Simulation summary

Formula; Symmetry; System; observed; Theory; Remark; Result
cubic Al; Fm-3m; (775) surface, non-reconstructed, misoriented from the (111) plane; Al (Fm-3m): mean surface energy = 1.1 J/m² (300 K, approximate); r²SCAN+rVV10 on rescaled PBEsol geometries; not checked against measurements; surface energy 1.18 J/m²
second transition state in the aqueous cleavage of the Si-O bond of SiF2-O in the ring SiF2O(SiH2O) (a cluster model of strained SiO2) by acid hydrolysis with H3O⁺; -; "3 further explicit waters, etchant at 1 mol/L, associative path; at this point: Si-O breaks and 2 H transfers"; -; ωB97M-V/SMD//B3LYP-D4; -; "Si-O Wiberg bond order (bond to the leaving group) 0.45; intrinsic atomic orbital charge on the central Si 2.00 e; intrinsic atomic orbital charge on the leaving O -0.95 e"
pair of neutral Cu and Bi atoms in vacuum; -; lowest-energy state found, with respect to the isolated atoms; -; scalar-relativistic MP2; not checked against measurements; "interaction energy (0.8 Å apart) 520.8 eV; interaction energy (0.9 Å apart) 322.9 eV; interaction energy (1 Å apart) 201.8 eV"
cubic Ir; Fm-3m; Pt_Ir defect; -; r²SCAN + defect scattering theory; spin-orbit coupling would change it; residual resistivity in the dilute limit 0.685 μΩ cm per at.%